compound & symmetry & theory & remark & result \\
\hline
Sc$_2$Ti$_3$Si$_4$ & #62 & r²SCAN & the magnetic order is undecided & maximum on-site magnetic moment 0.38 μB; net magnetization 0.09 T; abs(P(E$_F$)) 17 %; energy gain of the FM state over the most stable alternative spin configuration 4 meV per magnetic atom \\
LaScSb & #139 & r²SCAN & - & maximum on-site magnetic moment 0.66 μB; net magnetization 0.24 T; abs(P(E$_F$)) 28 %; energy gain of the FM state over the most stable alternative spin configuration 7 meV per magnetic atom \\
Hf$_6$FeGa$_2$ & #189 & r²SCAN & - & maximum on-site magnetic moment 1.31 μB; net magnetization 0.00 T; abs(P(E$_F$)) 0.00 %; energy gain of the FM state over the most stable alternative spin configuration -14 meV per magnetic atom \\
ZrCoGa & #189 & r²SCAN & the magnetic order is undecided & maximum on-site magnetic moment 1.00 μB; net magnetization 0.07 T; abs(P(E$_F$)) 6 %; energy gain of the FM state over the most stable alternative spin configuration -28 meV per magnetic atom \\
Fe5Al3B2 & P4/mbm & r²SCAN & - & maximum on-site magnetic moment 1.86 μB; net magnetization 0.00 T; abs(P(E$_F$)) 0.00 % \\
LiNb$_2$O$_5$ & #1 & r²SCAN & - & maximum on-site magnetic moment 0.37 μB; net magnetization 0.00 T \\
MnRuAs4 & P2/m & r²SCAN & - & maximum on-site magnetic moment 2.99 μB; net magnetization 0.00 T; abs(P(E$_F$)) 0.00 %; energy gain of the FM state over the most stable alternative spin configuration -57 meV per magnetic atom \\
TiCrAs & #189 & r²SCAN & - & maximum on-site magnetic moment 2.54 μB; net magnetization 0.54 T; abs(P(E$_F$)) 50 %; energy gain of the FM state over the most stable alternative spin configuration 90 meV per magnetic atom \\
HfFeAl & #63 & r²SCAN & - & maximum on-site magnetic moment 2.40 μB; net magnetization 0.00 T; abs(P(E$_F$)) 0.00 %; energy gain of the FM state over the most stable alternative spin configuration -12 meV per magnetic atom \\
Ca$_5$Y$_3$Mn$_3$Ti$_5$O$_{24}$ & #1 & r²SCAN & the magnetic order is undecided & maximum on-site magnetic moment 3.32 μB; net magnetization 0.31 T; energy gain of the FM state over the most stable alternative spin configuration 0.0 meV per magnetic atom \\
Co$_2$Al$_3$ & #139 & r²SCAN & the magnetic order is undecided & maximum on-site magnetic moment 0.85 μB; net magnetization 0.00 T; abs(P(E$_F$)) 0.00 %; energy gain of the FM state over the most stable alternative spin configuration 0.0 meV per magnetic atom \\
Ca2IrO5 & Pnma & r2SCAN+rVV10 & - & maximum on-site magnetic moment 1.02 μB; net magnetization 0.00 T; energy gain of the FM state over the most stable alternative spin configuration -65 meV per magnetic atom \\